Simulation summary

Within r²SCAN, W at the Σ5 (210)[001] symmetric tilt grain boundary in fcc Rh (1.24 solute atoms per nm²) (remark: this method missed its lab check) is found to have an impurity segregation energy at its preferred segregation site, relative to its preferred site in bulk rhodium (negative if bound) of -0.07 eV.